Computed values

Si_Ni substitution at the CSL Σ5 (310)[001] symmetric tilt boundary in CaF2-structured NiSi<sub>2</sub>, substituting on the most open Ni site, one antisite atom per 0.92 nm² by r²SCAN (remark: not checked against measurements) -> segregation energy from a substitutional site in bulk NiSi2 (negative if bound) -0.91 eV
Cl substituting for Ni at the metastable form of the coincidence interface of Si-terminated NiSi2(111) with N-terminated TiN(111), substituting for Ni 1.4 Å from the interface plane, one solute atom per 0.88 nm², matched at 7:12 surface cells, rotated by 10.9°, TiN strained by -2.8% and -2.8% by r²SCAN (remark: not checked against measurements; an idealized interface, with no sites tried inside the TiN; the clean interface may be only metastable; the solute relaxes over 1 Å off that site) -> segregation energy from a substitutional site in bulk NiSi2 (negative if bound) -3.60 eV
Cl substituting for Ni at the metastable form of the coincidence interface of Si-terminated NiSi2(111) with O-terminated α-quartz SiO2(0001), substituting for Ni 0.3 Å from the interface plane, one solute atom per 0.88 nm², matched at 7:4 surface cells, rotated by 19.1°, SiO<sub>2</sub> strained by 2.4% and 2.4% by r²SCAN (remark: not checked against measurements; an idealized interface, with no sites tried inside the SiO2; the partner has distorted; the clean interface may be only metastable; a lower, rearranged form isn't counted; the solute relaxes over 1 Å off that site) -> segregation energy from a substitutional site in bulk NiSi2 (negative if bound) -5.67 eV